Computed values

Q: What does PBEsol on r²SCAN+rVV10 geometries give for a rutile TiO2 supercell (8 formula units) containing 2 oxygen vacancies and 4 Al substituting for Ti (lowest in energy of the arrangements tried, relaxed to σ_ij = 0, P1 space group, indexed on the ideal rutile cell with a ≤ b) (remark: not checked against measurements; the rutile cell is probably only metastable)?
A: The mean Born dynamical charge of oxygen in the a direction is -2.34 e, the bb component of the Born effective charge tensor averaged over O sites is -2.36 e and the average Born effective charge of O along the c axis is -2.58 e.

Q: What does PBEsol on r²SCAN+rVV10 geometries give for anatase (TiO2)_8 containing 5 substitutional Zr at Ti positions (single SQS, zero stress, space group P2, ideal anatase axes with a ≤ b) (remark: not checked against measurements)?
A: The mean Born dynamical charge of oxygen in the a direction is -2.93 e, the bb component of the Born effective charge tensor averaged over O sites is -2.93 e and the average Born effective charge of O along the c axis is -2.63 e.

Q: What does PBEsol on r²SCAN+rVV10 geometries give for Ruddlesden-Popper Ca3Ti2O7 ((001) film at -2% biaxial strain, space group Cmc21, the ideal Ruddlesden-Popper cell's axes a ≤ b) (remark: not checked against measurements)?
A: The mean Born dynamical charge of oxygen in the a direction is -3.01 e, the bb component of the Born effective charge tensor averaged over O sites is -3.01 e and the average Born effective charge of O along the c axis is -2.76 e.

Q: What does PBEsol on r²SCAN+rVV10 geometries give for a SrTiO3–BaZrO3 perovskite superlattice with (001) orientation (2 and 2 cation planes in turn, stress-free, space group Pc, pseudocubic axes a ≤ b) (remark: not checked against measurements)?
A: The mean Born dynamical charge of oxygen in the a direction is -2.80 e, the bb component of the Born effective charge tensor averaged over O sites is -2.80 e and the average Born effective charge of O along the c axis is -2.97 e.